DFT results

Calculations on the (10-10) surface of Zr2N2S (P63/mmc) with r2SCAN meta-GGA yield a surface energy of 1.2 J/m².
With r2SCAN meta-GGA, we obtain for the (211) face of MgHgSn$_2$P$_4$ (I$\bar{4}$, No. 82) a surface energy of 0.7 J/m².
Calculations on the (10$\bar{1}$0) face of Hf$_2$Co$_{17}$ (R$\bar{3}$m, No. 166) with r2SCAN meta-GGA yield a surface energy of 2.4 J/m².
Calculations on the (110) surface of Ca3PBr3 (Pm-3m) with r2SCAN+rVV10 yield a surface energy of 0.6 J/m².
Calculations on the (111) face of PrNiHg (Cmcm, No. 63) (non-spin-polarized) with r2SCAN meta-GGA yield a surface energy of 0.9 J/m².
With r2SCAN meta-GGA, we obtain for the (11-23) surface of LiMgH3 (R3c) a surface energy of 0.6 J/m².
With r2SCAN meta-GGA, we obtain for the (211) face of SrCaAl$_4$O$_8$ (Imm2, No. 44) a surface energy of 1.6 J/m².
Calculations on the (310) face of PbI$_2$Cl$_2$ (C2/c, No. 15) with r2SCAN+rVV10 (remark: perhaps lowered by a distortion) yield a surface energy of 0.1 J/m².
Calculations on the (100) face of SrCu$_3$Sn$_4$O$_{12}$ (Im$\bar{3}$, No. 204) with r2SCAN meta-GGA (remark: may be polar) yield a surface energy of 1.4 J/m².
Calculations on the (111) surface of Ca2HfO4 (Pbam) with r2SCAN meta-GGA yield a surface energy of 1.2 J/m².
Calculations on the (331) face of Cs$_2$LiTlF$_6$ (Fm$\bar{3}$m, No. 225) with r2SCAN meta-GGA yield a surface energy of 0.3 J/m².
Calculations on the (001) surface of Ca2BiMnO6 (P-1) with r2SCAN meta-GGA yield a surface energy of 1.0 J/m².
With r2SCAN meta-GGA, we obtain for the (110) face of Fe$_8$Pt (I4/mmm, No. 139) a surface energy of 2.4 J/m².
With r2SCAN meta-GGA, we obtain for the (111) surface of ZrZn2Sn (P4/mmm) a surface energy of 1.1 J/m².
With r2SCAN meta-GGA, we obtain for the (10-11) surface of Zr2NiAl3 (R-3m) a surface energy of 1.9 J/m².
Calculations on the (21$\bar{3}$0) face of Cu$_2$ZrSn (P6$_3$/mmc, No. 194) with r2SCAN meta-GGA yield a surface energy of 1.5 J/m².